orthorhombic PdSe₂
functional: r2SCAN+rVV10
B/G ratio: 2.03
longitudinal elastic wave velocity (vl): 3.36 km/s
vt: 1.83 km/s
mean sound velocity vm: 2.04 km/s
Debye temperature θD: 218 K
glass limit of κ_lat: 0.50 W m⁻¹ K⁻¹

O₁₂ScSr₄V₃ (space group #139)
functional: r2SCAN+U
bandgap pressure coefficient αP: -16.4 meV/GPa
calculated bandgap volume deformation potential αV: 2.90 eV
logarithmic derivative of the magnetic moment with respect to volume: 0.31
bulk modulus under hydrostatic loading: 177 GPa